Task: estimate the r²SCAN result for Ni3TiS4 (P-43m).
Answer: states at the Fermi level per eV per atom of its element (Ni 3d) 0.58, states at the Fermi level per eV per atom of its element (Ti 3d) 0.21 and states at the Fermi level per eV per atom of its element (S 3p) 0.15

Task: estimate the r²SCAN result for Ga2Ir2Ta2Zr (R-3m, No. 166).
Answer: states at the Fermi level per eV per atom of its element (Zr 4d) 0.47, states at the Fermi level per eV per atom of its element (Ta 5d) 0.16, states at the Fermi level per eV per atom of its element (Ir 5d) 0.11, states at the Fermi level per eV per atom of its element (Ga 4s) 0.002 and states at the Fermi level per eV per atom of its element (Ga 4p) 0.15

Q: What does r²SCAN give for Sc4GeC2As (P-6m2, No. 187)?
A: The states at the Fermi level per eV per atom of its element (Sc 3d) is 0.16, the states at the Fermi level per eV per atom of its element (Ge 4s) is 0.022, the states at the Fermi level per eV per atom of its element (Ge 4p) is 0.32, the states at the Fermi level per eV per atom of its element (C 2p) is 0.025, the states at the Fermi level per eV per atom of its element (As 4s) is 0.007 and the states at the Fermi level per eV per atom of its element (As 4p) is 0.43.

Q: What does r²SCAN give for Ga2Zn4Mg3 (C2/m, No. 12)?
A: The states at the Fermi level per eV per atom of its element (Zn 3d) is 0.008, the states at the Fermi level per eV per atom of its element (Ga 4s) is 0.037 and the states at the Fermi level per eV per atom of its element (Ga 4p) is 0.52.

Task: estimate the r²SCAN result for Ru2VTa3 (Cmmm, No. 65).
Answer: states at the Fermi level per eV per atom of its element (Ta 5d) 0.28, states at the Fermi level per eV per atom of its element (V 3d) 0.96 and states at the Fermi level per eV per atom of its element (Ru 4d) 0.28

Task: estimate the r²SCAN result for MnP-type iron arsenide.
Answer: states at the Fermi level per eV per atom of its element (Fe 3d) 0.12, states at the Fermi level per eV per atom of its element (As 4s) 0.001 and states at the Fermi level per eV per atom of its element (As 4p) 0.022

Q: What does r²SCAN give for LaMg4Cu2 (P42/mnm)?
A: The states at the Fermi level per eV per atom of its element (La 5d) is 1.35, the states at the Fermi level per eV per atom of its element (La 4f) is 0.080 and the states at the Fermi level per eV per atom of its element (Cu 3d) is 0.051.

Q: What does r²SCAN give for AlCuLa (Pnma, No. 62)?
A: The states at the Fermi level per eV per atom of its element (La 5d) is 0.79, the states at the Fermi level per eV per atom of its element (La 4f) is 0.11, the states at the Fermi level per eV per atom of its element (Cu 3d) is 0.12 and the states at the Fermi level per eV per atom of its element (Al 3p) is 0.66.